1. Ni3PtSi8 (Pm-3m): DFT-r2SCAN density 5.982 g/cm^3, mean nearest-neighbour distance 2.359 Å, unit-cell edge length a 5.489 Å, mean nearest-neighbour (NN) distance of nickel for a coordination number of 8 2.349 Å, mean nearest-neighbour (NN) distance of platinum for a coordination number of 8 2.465 Å
2. AgSbO2 (No. 62): DFT-PBEsol density 6.586 g/cm^3, mean nearest-neighbour distance 2.058 Å, unit-cell edge length a 6.385 Å, cell length b 3.313 Å, c 12.47 Å, average O-site bond length (first coordination sphere) 2.158 Å